Within DFT-HSE06, C substituting for O in ZrSiO4 (space group I41/amd) (1 in 24) is found to have a lattice constant a of 6.638 Å, a lattice constant c of 6.008 Å, a mean shortest interatomic distance from the doping site of 1.781 Å and a relative variation of the volume per atom of 1.318 %.